Simulation summary

crystal	functional	remark	Schottky barrier to the conduction band [eV]	Schottky barrier to the valence band [eV]
cubic CoSi(100)/orthorhombic BaSiO₃(001) Schottky contact	r²SCAN+rVV10 with HSE06 band edges	this method failed a lab check: a barrier's change between two metals on one substrate	2.00	4.46